First-principles data

According to r2SCAN+rVV10, Sc on the vanadium site in Li₃VOF₅ in P1 (1 in 4) (remark: doubtful: it includes the strain energy of another functional's geometry) has an energy of substitution of -1.0 eV.